{"formula": "tetragonal Ni3Ru4", "sg": "#139", "xc": "r2SCAN meta-GGA", "formation energy per atom [eV per atom]": 0.15}
{"formula": "ScO2", "sg": "C2/m", "case": "+2.4% biaxial strain in the (001) plane, other dimensions held", "xc": "HSE06 hybrid DFT", "remark": "doubtful: two programs disagree under PBEsol", "strain energy [meV/atom]": 15.95}
{"formula": "Be2SbN3", "sg": "Cmc21", "xc": "MVS", "electron band mass [mₑ]": 0.32}
{"formula": "monoclinic C4Br2F6Te", "sg": "#15", "case": "P = 4.5 GPa", "xc": "HSE06+D3", "calculated Eg^dir [eV]": 3.292}
{"formula": "AgHg5Cu", "sg": "I4mm", "xc": "HISS", "calculated bandgap [eV]": 0.00}
{"formula": "orthorhombic CH3Cl", "sg": "#36", "xc": "r2SCAN0", "calculated Eg^dir [eV]": 8.268}
{"formula": "orthorhombic ZnCu2SiS2Se2", "sg": "#42", "case": "P = 4 GPa", "xc": "HLE16", "calculated bandgap [eV]": 1.98}
{"formula": "L12 uranium trialuminide", "case": "under uniaxial strain of +2.25% in the [001] direction, other dimensions fixed", "xc": "SevenNet-0 (machine-learned potential)", "remark": "not the ground state; without LO-TO splitting", "highest optical phonon frequency at Γ [cm-1]": 233}
{"formula": "Hg8Te3Se5", "sg": "Cm", "xc": "rVV10", "remark": "without LO-TO splitting", "highest optical phonon frequency at Γ [cm-1]": 201}
{"formula": "tetragonal Cd2OSe", "sg": "#122", "case": "P = 8 GPa", "xc": "N12", "remark": "doubtful: the gap is so narrow that the bands may be crossed or inverted", "calculated bandgap [eV]": 0.13}
{"formula": "trigonal Ga3InP4", "sg": "#156", "case": "ε_biax = -3% in the (10-10) plane, all other strains zero", "xc": "rev-vdW-DF2", "hole eff. mass (directional harmonic avg.) [mₑ]": 0.297, "strain energy [meV/atom]": 24.68, "half-trace of the in-plane stress tensor (compression negative) [GPa]": -6.298}
{"formula": "tetragonal yttrium oxytelluride", "sg": "#139", "case": "biaxially strained by -1% in the (110) plane", "xc": "EV93", "calculated bandgap [eV]": 1.18}
{"formula": "tetragonal La5BaO8", "sg": "#82", "xc": "DFT (PBEsol)", "volume [A^3/atom]": 15.4}
{"formula": "triclinic Al11Cr4", "sg": "#2", "case": "+3.6% [100] uniaxial strain", "xc": "DFT (PBEsol)", "volume [A^3/atom]": 14.7}
{"formula": "monoclinic C6H12N2O4Sn", "sg": "#15", "xc": "rVV10", "volume [A^3/atom]": 9.5}
{"formula": "triclinic C14H14N4O4", "sg": "#2", "case": "P = 2 GPa", "xc": "rVV10", "lowest zone-center optical phonon frequency (negative if imaginary) [cm-1]": 87.00}
{"formula": "cubic InNbF3", "sg": "#221", "xc": "MACE-MPA-0 (machine-learned potential)", "Poisson's ratio (Voigt–Reuss–Hill average)": 0.388}
{"formula": "monoclinic lead manganese tungstate", "sg": "#14", "xc": "HSE06 hybrid DFT", "remark": "not the ground state", "electron band mass [mₑ]": 0.78}
{"formula": "brookite titanium dioxide", "case": "under +6.75% shear between [010] and [001]", "xc": "DFT-LDA", "electron band mass [mₑ]": 1.81, "measured": "unstrained TiO2 (anatase, I41/amd): electron mass = 1 m_e (approximate)"}
{"formula": "orthorhombic CaSiOSe2", "sg": "#19", "xc": "r2SCANh", "volume [A^3/atom]": 22.1}
{"formula": "monoclinic C5H6O2", "sg": "#14", "xc": "r2SCAN+D3(BJ)", "shortest C–X distance (X in the first shell) [Å]": 1.082, "distance from C to its farthest first-shell neighbor [Å]": 1.461}
{"formula": "monoclinic Zn2Pd3NiCa4", "sg": "#5", "xc": "r2SCAN+rVV10", "average DOS within approximately ±0.2 eV of the Fermi level [states/eV per atom]": 0.412}
{"formula": "tetragonal Sn2Ag6Ca", "sg": "#123", "xc": "r2SCAN+SOC", "volume [A^3/atom]": 21.4}
{"formula": "trigonal MnAcTeO6", "sg": "#149", "xc": "r2SCAN meta-GGA", "remark": "doubtful: the average over energy may be far from the value at the Fermi level itself, and can even change the other way", "average DOS within approximately ±0.4 eV of the Fermi level [states/eV per atom]": 0.274}